CaLaNi6Pt2B2 (P6/mmm); DFT-r2SCAN; ratio of absorption cross-section to particle volume for a small sphere suspended in water at wavelengths of 400 to 700 nm 14 μm²/μm³; ratio of absorption cross-section to particle volume for a small sphere suspended in water at wavelengths of 700 to 1350 nm 6.1 μm²/μm³
MnGeS$_3$ (P2$_1$/c); r2SCAN+rVV10; elastic constant C$_{11}$ 24.6 GPa; elastic constant C$_{12}$ 13.2 GPa; elastic constant C$_{13}$ 12.3 GPa; elastic constant C$_{22}$ 17.9 GPa; elastic constant C$_{23}$ 8.3 GPa; elastic constant C$_{33}$ 110 GPa
GaNi$_2$Ca$_2$C (Immm); DFT-r2SCAN; ratio of absorption cross-section to particle volume for a small sphere suspended in water at wavelengths of 400 to 700 nm 20 μm²/μm³; ratio of absorption cross-section to particle volume for a small sphere suspended in water at wavelengths of 700 to 1350 nm 8.0 μm²/μm³
Ni5SiSe2 (I4/mmm); r2SCAN+rVV10; formation energy -0.42 eV atom⁻¹